- amorphous InGaZnO4 (a-InGaZnO4), O atom (bonded to 1 In and 2 Ga; 3.97 Å from the defect) at interstitial H (charge +1; as a hydroxyl; nearest metals Ga at 2.4 Å, In at 2.5 Å, In at 2.7 Å, In at 2.9 Å and In at 3.0 Å): r²SCAN (remark: such values missed their lab check; a learned potential made the glass) quadrupole coupling C_Q of ¹⁷O 3.65 MHz, field-gradient asymmetry η 0.50